Task: estimate the optB88-vdW result for Ti (titanium) in Im-3m.
Answer: magnetic moment per atom 0.00 μB/atom